V3W3Cr2 in No. 71 by DFT (r2SCAN) -> absolute value of the spin moment μ_S at the Cr site (SOC included) 0.63 Bohr magnetons